Simulation summary

Ca2BeN2 in I4/mmm; r2SCAN; volume 14.4 Å³/atom
LuOF in Pca21; HSE06; formation energy -3.97 eV/atom